DFT results

Ca2Ag3In2 (space group #12)
functional: r²SCAN
interband ε2 at 3 eV: 5.0
interband ε2 at 5 eV: 5.0

Pd2SnS3 (space group #164)
functional: r²SCAN
orbital-resolved DOS at EF for Pd 4d (eV⁻¹ per Pd atom): 0.46
orbital-resolved DOS at EF for Sn 5s (eV⁻¹ per Sn atom): 0.16
orbital-resolved DOS at EF for Sn 5p (eV⁻¹ per Sn atom): 0.44
orbital-resolved DOS at EF for S 3p (eV⁻¹ per S atom): 0.30

Ni3(PO4)2 (space group Cmce)
functional: r2SCAN+U
electron m* (∥ a): 1.2 m_e
electron effective mass me* along the b direction: 9.4 m_e
effective electron mass in the c direction: 24 m_e

Pt5Zn2Ge (space group #55)
functional: r²SCAN
Drude plasma energy ħΩ_p: 3.11 eV
rms band velocity at the Fermi level: 5.98 ×10⁵ m/s
bulk resistivity × electron mean free path: 31.7 ×10⁻¹⁶ Ω m²
smallest intraband plasma frequency: 2.70 eV
largest intraband plasma frequency: 3.69 eV
ρ0λ along the best axis: 24.2 ×10⁻¹⁶ Ω m²

K5PaSe5 (space group #12)
functional: r2SCAN+rVV10
K 3p orbital occupancy per atom: 6.0
potassium 3p band centre (filled states only, valence band top at zero): -13.12 eV
Pa 6d orbital occupancy per atom: 2.7
Pa 5f orbital occupancy per atom: 1.7
protactinium 5f band centre (filled states only, valence band top at zero): -0.67 eV
Se 4p orbital occupancy per atom: 4.9

Ni2TeSe (space group #8)
functional: r²SCAN
average Bader volume per Ni atom: 13.4 Å3
average Bader volume per Te atom: 28.8 Å3
average Bader volume per Se atom: 25.0 Å3

C6H4CoN4O2 (space group #19)
functional: r2SCAN+rVV10
conduction-band density-of-states effective mass: 16 m_e
effective conduction band density of states (300 K): 1.6e+21 per cm³
energy of the next same-spin conduction band above the lowest conduction band: 0.00 eV
effective mass of holes: 24 m_e
hole DOS mass mdh: 12 m_e
valence-band effective DOS at room temperature: 1e+21 per cm³

BaSi(AsO4)2 (space group #12)
functional: r²SCAN
B/G: 1.44
longitudinal sound velocity vL: 5.65 km s⁻¹
shear sound velocity: 3.40 km s⁻¹
average sound velocity: 3.76 km s⁻¹
Debye temperature: 471 K
κL,min: 1.2 W/(m·K)

AsTe (space group #164)
functional: r2SCAN+rVV10
real permittivity ε′ at 633 nm: -22
imaginary part of the dielectric function at 633 nm: 60

Cs3MoF6 (space group #225)
functional: r2SCAN+U
average partial charge on cesium by Bader partitioning: 0.93 e
average partial charge on molybdenum by Bader partitioning: 2.14 e
average partial charge on fluorine by Bader partitioning: -0.82 e

LiYb2Pt2 (space group #71)
functional: r²SCAN
formation energy per atom: -1.0 eV atom⁻¹

Fe2Al9 (space group #14)
functional: r²SCAN
ρλ figure of merit along the worst transport axis: 48.6 ×10⁻¹⁶ Ω m²
spin polarisation of the current: 58 %

BaMn4Se8 (space group #166)
functional: r2SCAN+rVV10
d ln M/d ln V: 0.39
bulk modulus −V(∂P/∂V): 28.7 GPa

CuIn4 (space group #139)
functional: r²SCAN
lightness (L*): 94
colour parameter a*: -1
b* value: 0.00
CIE 1976 a,b chroma: 1

YBiRu2O7 (space group #74)
functional: r²SCAN
average Bader volume per Y atom: 12.2 Å3
average Bader volume per Bi atom: 16.3 Å3
average Bader volume per Ru atom: 11.1 Å3
average Bader volume per O atom: 12.0 Å3

Ce4PuO10 (space group #139)
functional: HSE06
theoretical lowest direct bandgap: 2.58 eV

FePtO2 (space group #166)
functional: r2SCAN+U
shortest Fe–O distance: 2.01 angstrom
shortest Pt–O distance: 2.01 angstrom

Ag6AuF12 (space group P-1)
functional: r²SCAN
B/G: 5.07
longitudinal sound velocity vL: 3.09 km s⁻¹
shear sound velocity: 1.22 km s⁻¹
average sound velocity: 1.38 km s⁻¹
Debye temperature: 166 K
κL,min: 0.50 W/(m·K)

YAg2 (space group #74)
functional: r²SCAN
real permittivity ε′ at 633 nm: -12
imaginary part of the dielectric function at 633 nm: 9.1

Rb2W3O9(TeO3) (space group #159)
functional: r2SCAN shifted to the HSE06 gap
no(589 nm): 2.11
refractive index along the c axis at 589 nm: 2.08

Cr3Rh13 (space group #38)
functional: r²SCAN
Cr 3d orbital occupancy per atom: 4.9
band center ε_3d − EF of occupied Cr states: -2.16 eV
Rh 4d orbital occupancy per atom: 8.2
band center ε_4d − EF of occupied Rh states: -3.06 eV

Sr2Rh4InGa3 (space group #115)
functional: r²SCAN
remark: metallic, and in good metals electrons carry most of the heat
B/G: 3.19
longitudinal sound velocity vL: 4.33 km s⁻¹
shear sound velocity: 2.04 km s⁻¹
average sound velocity: 2.29 km s⁻¹
Debye temperature: 252 K
κL,min: 0.64 W/(m·K)

Zr2W3Si4 (space group P21/c)
functional: r²SCAN
stiffness coefficient c44: 97.3 GPa
stiffness coefficient c55: 105 GPa
stiffness coefficient c66: 128 GPa
stiffness coefficient c15: -3.0 GPa
stiffness coefficient c25: -2.1 GPa
stiffness coefficient c35: 12.3 GPa

LaZr2Cu (space group #99)
functional: r²SCAN
interband ε2 at 0.5 eV: 58
interband ε2 at 0.75 eV: 77
interband ε2 at 1 eV: 60
interband ε2 at 1.25 eV: 43
interband ε2 at 1.5 eV: 35
interband ε2 at 2 eV: 21

Ce4CIBr4 (space group #12)
functional: HSE06
theoretical energy band gap: 0.0 eV

Y2Zn3Ga2 (space group #12)
functional: r²SCAN
density of states at the Fermi level: 0.38 per eV per atom

Ti3W (space group #11)
functional: r²SCAN
remark: metallic, and in good metals electrons carry most of the heat
B/G: 2.91
longitudinal sound velocity vL: 4.98 km s⁻¹
shear sound velocity: 2.41 km s⁻¹
average sound velocity: 2.71 km s⁻¹
Debye temperature: 315 K
κL,min: 0.83 W/(m·K)

BiMgGa2O6 (space group #15)
functional: HSE06
theoretical lowest direct bandgap: 0.89 eV
theoretical Eg^SOC: 0.81 eV

TlTcH2Cl8 (space group #12)
functional: r2SCAN+rVV10
abs(m_spin) on Tl (SOC): 0.17 Bohr magnetons
abs(m_spin) on Tc (SOC): 1.77 Bohr magnetons

Ta8Rh (space group #139)
functional: r²SCAN
σ_abs/V for a small spherical nanoparticle in water at λ = 400–700 nm: 14 μm²/μm³
σ_abs/V for a small spherical nanoparticle in water at λ = 700–1350 nm: 3.8 μm²/μm³

K3Y3PuS8 (space group #166)
functional: r2SCAN+rVV10 shifted to the HSE06 gap
theoretical energy difference ΔE (absorption onset minus band gap): 0.20 eV
E_onset (direct absorption, α = 10/μm): 4.10 eV
direct absorption coefficient at 589 nm: 0.00 per μm
η_max of an ideal 0.5 μm thick solar cell (direct transitions only): 15.6 %

Na2PbUS4 (space group #10)
functional: r²SCAN
abs(m_spin) on U (SOC): 1.81 Bohr magnetons